[DD-PBE0] H_O (one H on an O site) in amorphous In-Ga-Sn oxide with In:Ga:Sn = 1:1:1, mean over sites (remark: a learned potential made the glass; not checked against measurements; in r2SCAN it would probably ionise first at some sites): easiest single-hop barrier for conversion of metal-bound hydrogen to hydroxyl, charge state +1 = 1.28 eV
[DFT-r2SCAN] one H sitting in an O vacancy of amorphous Sn-Zn oxide having Sn:Zn = 2:1, mean over sites (remark: a learned potential made the glass; not checked against measurements; in r2SCAN it would probably ionise first at some sites): easiest single-hop barrier for conversion of metal-bound hydrogen to hydroxyl, charge state +1 = 1.06 eV